LDA run on orthorhombic Hg3STe2 (Imm2) (remark: doubtful: it includes the strain energy of another functional's geometry) finished: formation energy per atom = -0.15 eV per atom
PET-OMat-S (machine-learned potential) run on monoclinic La5NS4 (C2/m), Gd-on-La substitution (Gd_La) (site 2 of 3), 1 out of 15 finished: ΔE_sub = 0.11 eV
HISS run on orthorhombic TaW3Mo4 intermetallic (Immm), (010) surface, 11.2 Å slab finished: theoretical band-gap energy = 0.00 eV
optB88-vdW run on orthorhombic LaPdSn intermetallic (Pnma), (001) surface, 15.8 Å slab finished: work function = 2.79 eV
GGA-PBEsol run on tetragonal Sr2SiO4 (I4/mmm) finished: atomic volume = 11.9 Å³/atom
HSE06 run on rhombohedral SrMnF6 (strontium manganese fluoride) (R-3m), (11-20) surface, 10.7 Å slab finished: magnetization M = 0.38 μB/atom
HSE12s run on ZrNiSi (P63mc) finished: DOS within ~0.2 eV of E_F = 0.211 states/eV per atom
r²SCAN run on trigonal Cu2Al3 intermetallic (P-3m1), (11-20) surface, 4.1 Å slab finished: mean NN distance = 2.485 Å, distance between the top and bottom atomic planes of the slab = 2.272 Å, shortest interatomic distance = 2.476 Å
PET-OMat-S (machine-learned potential) run on monoclinic Y2ZnGe (yttrium zinc germanide) (C2/m) finished: Hill-averaged shear modulus G_H = 30.08 GPa, isotropic Young's modulus in the Voigt–Reuss–Hill (VRH) scheme = 78.36 GPa, Poisson's ratio (Voigt–Reuss–Hill average) = 0.303, polycrystalline longitudinal elastic wave velocity v_l = 4.274 km s⁻¹, shear sound speed (polycrystalline) = 2.274 km s⁻¹, θ_D^el = 267.8 K
PET-OMat-S (machine-learned potential) run on orthorhombic BeZnS2 (beryllium zinc sulfide) (Pmn21), (010) surface, 7.2 Å slab finished: γ_surf = 0.46 J m⁻²
r²SCAN run on BaSrTa2N2O4 (Cm) (remark: doubtful: the cell and its end members may not have kept one structure) finished: SrTaNO2–BaTaNO2 mixing energy (Ima2 endmembers as reference) = 8.941 meV per atom
r2SCAN+D3(BJ)-ATM run on rock-salt AlN, Ag-on-Al substitution (Ag_Al), 1 out of 27 finished: ΔE_sub = 8.57 eV